Computed values

With r²SCAN+rVV10 with HSE06 band edges, we obtain for a CoCr2O4(110)/Ba3Nb2O8(01-12) stack a VBM of CoCr2O4 relative to Ba3Nb2O8 of 1.58 eV and a CBM of CoCr2O4 relative to Ba3Nb2O8 of -0.755 eV.
Calculations on a cubic CdS(110)/CaIn2P2(10-10) stack with r²SCAN+rVV10 with HSE06 band edges yield a VBM of CdS relative to CaIn2P2 of -2.45 eV and a CBM of CdS relative to CaIn2P2 of -1.48 eV.
With r²SCAN+rVV10 with HSE06 band edges, we obtain for a BaMoO4(001)/BaSnO3(100) stack a VBM of BaMoO4 relative to BaSnO3 of -2.10 eV and a CBM of BaMoO4 relative to BaSnO3 of 0.838 eV.
With r²SCAN+rVV10 with HSE06 band edges, we obtain for a CuScO2(11-22)/Sr2In2O5(100) stack a VBM of CuScO2 relative to Sr2In2O5 of 0.297 eV and a CBM of CuScO2 relative to Sr2In2O5 of 1.65 eV.
With r²SCAN+rVV10 with HSE06 band edges, we obtain for a HfSe2(0001)/SiS2(110) stack, lattice match 2 a VBM of HfSe2 relative to SiS2 of 0.975 eV and a CBM of HfSe2 relative to SiS2 of -1.90 eV.
Calculations on a CaTiO3(100)/CuGaS2(110) stack with r²SCAN+rVV10 with HSE06 band edges yield a VBM of CaTiO3 relative to CuGaS2 of -2.91 eV and a CBM of CaTiO3 relative to CuGaS2 of -1.16 eV.
Calculations on a SiC(110) [F-43m]/AlSb(110) stack with r²SCAN+rVV10 with HSE06 band edges yield a VBM of SiC relative to AlSb of -0.937 eV and a CBM of SiC relative to AlSb of -0.268 eV.
Calculations on a Ba2ZrO4(001)/Ge(100) stack with r²SCAN+rVV10 with HSE06 band edges yield a VBM of Ba2ZrO4 relative to Ge of -3.87 eV and a CBM of Ba2ZrO4 relative to Ge of 0.0660 eV.
Calculations on a SrIn2O4(001)/SrTiO3(110) stack with r²SCAN+rVV10 with HSE06 band edges yield a VBM of SrIn2O4 relative to SrTiO3 of 0.115 eV and a CBM of SrIn2O4 relative to SrTiO3 of 0.267 eV.
With r²SCAN+rVV10 with HSE06 band edges, we obtain for a LaCuO2(11-20)/hexagonal MoTe2(0001) stack, lattice match 2 a VBM of LaCuO2 relative to MoTe2 of -0.238 eV and a CBM of LaCuO2 relative to MoTe2 of 2.37 eV.
Calculations on a HfGeO4(001)/K2PdCl4(001) stack with r²SCAN+rVV10 with HSE06 band edges yield a VBM of HfGeO4 relative to K2PdCl4 of -3.36 eV and a CBM of HfGeO4 relative to K2PdCl4 of -0.165 eV.
Calculations on an InTaO4(110)/ZnGeP2(110) stack with r²SCAN+rVV10 with HSE06 band edges yield a VBM of InTaO4 relative to ZnGeP2 of -2.68 eV and a CBM of InTaO4 relative to ZnGeP2 of 0.807 eV.